First-principles data

Task: estimate the DFT (r2SCAN) result for Au3TiTa3O11 (R-3c).
Answer: calculated density 10.38 g/cm³, decomposition energy (negative if stable) 107 meV per atom and cohesive energy 6.16 eV per atom

Q: What does DFT (r2SCAN) give for NbTcB3 (Cmcm)?
A: The calculated density is 7.80 g/cm³, the decomposition energy (negative if stable) is 1 meV per atom, the cohesive energy is 6.89 eV per atom and the electronic DOS g(E_F) is 0.27 per eV per atom.

Q: What does DFT (r2SCAN) give for PdTl (P63/mmc)?
A: The calculated density is 13.01 g/cm³, the decomposition energy (negative if stable) is 169 meV per atom, the cohesive energy is 3.17 eV per atom and the electronic DOS g(E_F) is 0.60 per eV per atom.

Q: What does DFT (r2SCAN) give for Cs3 Cu1 Sn1 Te4 (P2_12_12_1)?
A: The calculated density is 4.75 g/cm³, the decomposition energy (negative if stable) is 39 meV per atom and the cohesive energy is 2.85 eV per atom.